DFT results

one-shot HSE06 on r2SCAN+rVV10 orbitals and geometries predicts that a free-standing (111) film of 5 cation layers cut from monoclinic (P21/c) HfO2 (with 2 × (O replaced by 2 F) on each face per 49 Å² cell) (remark: this method missed its lab check; the k-mesh can miss a band edge) has an E$_{vac}$ − E$_{VBM}$(bulk) averaged over both surfaces of 9.28 eV.